DFT results

Calculations on a near-interface interstitial H atom in the pseudomorphic Al0.25Ga0.75As-on-GaAs(001) stack (5.7 Å into GaAs from interface 1, bonded to 1 As + 1 Ga at charge +1 and to 1 Ga at charge -1) with HISS (remark: one site in one model; its depth differs with its charge; the same calculation in HSE06 missed its lab check) yield a transition level above valence band of GaAs (+1/-1) of 1.03 eV. With HISS, we obtain for As-site Ga near the Al2O3/GaAs(001) interface with arsenic-terminated GaAs (1.5 Å into the GaAs from interface 2, the lower As-terminated (001) face of GaAs against Al2O3, at a site bonded to 1 Al + 1 As + 2 Ga) (remark: one site in one model; includes a wider rearrangement of the stack; the same calculation in HSE06 missed its lab check) a transition level above valence band of GaAs (0/-1) of 0.83 eV. Calculations on a V_As defect in the vicinity of the interface between HfO2 and the Ga-terminated (001) surface of GaAs (interface 1 (HfO2 on the upper cation-terminated (001) face of GaAs), 7.6 Å into GaAs, bonded to 4 Ga) with r²SCAN (remark: one site in one model; a metastable level in HSE06; the defect moves or rebonds away from this site; includes a wider rearrangement of the stack; the same calculation in HSE06 missed its lab check) yield a transition level above valence band of GaAs (-2/-3) of 0.62 eV.